First-principles data

Within r2SCAN+rVV10, Lu-Ta co-doped m-ZrO2 (P21/c), 12.5 cat% Lu and 12.5 cat% Ta (cell and ions relaxed to zero stress, single Zr24Lu4Ta4O64 SQS cell) is found to have a mean Bader charge of Lu of 2.21 e, a mean Bader charge of Zr of 2.68 e, a mean Bader charge of Ta of 3.03 e and a mean Bader charge of O of -1.33 e.
Within r2SCAN+rVV10, monoclinic P21/c ZrO2 with 12.5% cation-site Lu doping and 3.12% of O sites vacant for charge compensation (cell and ions relaxed to zero stress, single Zr28Lu4O62 SQS cell) is found to have a mean Bader charge of Lu of 2.21 e, a mean Bader charge of Zr of 2.67 e and a mean Bader charge of O of -1.35 e.
Lu-Ta co-doped m-ZrO2 (P21/c), 6.25 cat% Lu and 6.25 cat% Ta (cell and ions relaxed to zero stress, single Zr28Lu2Ta2O64 SQS cell) was studied in r2SCAN+rVV10, where its mean Bader charge of Lu equals 2.21 e, its mean Bader charge of Zr equals 2.68 e, its mean Bader charge of Ta equals 3.04 e and its mean Bader charge of O equals -1.34 e.
Hf0.5Zr0.5O2 (polar orthorhombic Pca2₁) doped with Lu on 6.25% of the cation sublattice and charge-balanced by vacancies on 1.56% of O sites (cell and ions relaxed to zero stress, single Hf15Zr15Lu2O63 SQS cell) was studied in r2SCAN+rVV10, where its mean Bader charge of Lu equals 2.21 e, its mean Bader charge of Hf equals 2.73 e, its mean Bader charge of Zr equals 2.69 e and its mean Bader charge of O equals -1.36 e.
monoclinic P21/c Hf0.5Zr0.5O2 with 6.25% cation-site Lu doping and 1.56% of O sites vacant for charge compensation (on a (111) polar-phase template at +2% epitaxial strain, in its own energetically favored orientation, one Hf15Zr15Lu2O63 quasirandom configuration) was studied in r2SCAN+rVV10, where its mean Bader charge of Lu equals 2.19 e, its mean Bader charge of Hf equals 2.72 e, its mean Bader charge of Zr equals 2.68 e and its mean Bader charge of O equals -1.35 e.
Lu:Hf0.5Zr0.5O2 in the antipolar Pbca phase, 12.5 cation% Lu, with compensating V_O on 3.12% of O sites (cell and ions relaxed to zero stress, single Hf14Zr14Lu4O62 SQS cell) was studied in r2SCAN+rVV10, where its mean Bader charge of Lu equals 2.22 e, its mean Bader charge of Hf equals 2.72 e, its mean Bader charge of Zr equals 2.68 e and its mean Bader charge of O equals -1.36 e.
Within r2SCAN+rVV10, Lu-Ta co-doped m-Hf0.5Zr0.5O2 (P21/c), 12.5 cat% Lu and 12.5 cat% Ta (cell and ions relaxed to zero stress, single Hf12Zr12Lu4Ta4O64 SQS cell) is found to have a mean Bader charge of Lu of 2.21 e, a mean Bader charge of Hf of 2.72 e, a mean Bader charge of Zr of 2.68 e, a mean Bader charge of Ta of 3.03 e and a mean Bader charge of O of -1.34 e.
Within r2SCAN+rVV10, monoclinic P21/c ZrO2 with 6.25% cation-site Lu doping and 1.56% of O sites vacant for charge compensation (on a (001) polar-phase template at -2% epitaxial strain, in its own energetically favored orientation, one Zr30Lu2O63 quasirandom configuration) is found to have a mean Bader charge of Lu of 2.19 e, a mean Bader charge of Zr of 2.67 e and a mean Bader charge of O of -1.34 e.